Computed values

r2SCAN+rVV10 shifted to the HSE06 gap gives C16H22STi (#2) a refractive index at long wavelengths of 1.81, an electronic permittivity of 3.29, a refractive index at 589 nm of 1.87, a birefringence at long wavelengths of 0.162, a birefringence at 589 nm of 0.204 and a Abbe number of 17.
DFT-r2SCAN gives Sc3RuPd2Ge3 (scandium ruthenium palladium germanide) (#38) an electrons per atom (filled shells, Ge 4s) of 1.4, a band centre from the Fermi level (filled shells, Ge 4s) of -9.16 eV, an electrons per atom (filled shells, Ge 4p) of 3.2 and a band centre from the Fermi level (filled shells, Ge 4p) of -3.08 eV.